Calculated properties

At the MACE-MPA-0 (machine-learned potential) level, Fe2CrCSn (space group #123) shows an elastic stiffness c44 of 64.32 GPa and a Poisson's ratio (Hill) of 0.267.
At the DFT (LDA) level, MgBePb2P4 (space group I-4) shows a formation energy from the elements of -0.06 eV/atom.
At the DFT-HSE06 level, a Zn substitutional on Pd (site 3 of 4) in AgPd9Zr2 (space group #123) (1 in 18) shows a DOS within ~0.4 eV of EF of 0.219 states/eV per atom.
At the r2SCAN+SOC level, the (010) surface of Pd3Au4 (space group Immm) (3.9 Å film) shows a calculated electronic band gap of 0.00 eV.
At the DFT-r2SCAN level, the (010) facet of Ga5PAs3Sb (space group #44) (8.1 Å film) shows a calculated minimum direct energy gap of 1.000 eV.
At the DFT-r2SCAN level, CuGeSiP3 (space group #8) shows a volume per atom of 18.5 Å³/atom.
At the DFT-r2SCAN level, the (110) facet of InTi (space group #51) (10.2 Å film) shows a calculated electronic band gap of 0.00 eV.
At the DFT-r2SCAN level, Se substituting for Te in BeZn3Te4 (space group P-43m) (1 in 16) shows a calculated maximum bandgap in the neighbourhood of the Fermi energy of 2.161 eV and a calculated ε(lowest unoccupied) − ε(highest occupied) of 2.161 eV.